formula	system	theory	remark	result
Pca2_1 Hf₀.₅Zr₀.₅O₂ (011) slab in vacuum (8 cation layers)	polar axis: c, ordering: alternate Hf and Zr planes, adsorbate loading per face: 2 H₂O per 37 Å²	r²SCAN+rVV10	not checked against measurements; it may have no barrier to the lower form; only metastable	average cation–H₂O bond length for 1-fold coordinated H₂O on the positive polar surface 2.31 Å; average Bader charge qB of H₂O attached to 1 cation on the positively polarised face 0.01 e
Pca2_1 ZrO₂ (100) slab in vacuum (8 cation layers)	polar c axis, coverage of 2 H₂O per 26 Å² on each face	r²SCAN+rVV10	not checked against measurements	⟨dM–H₂O⟩ for 1-coordinate surface H₂O 2.35 Å; average net charge from Bader analysis of surface H₂O coordinated to 1 metal center 0.01 e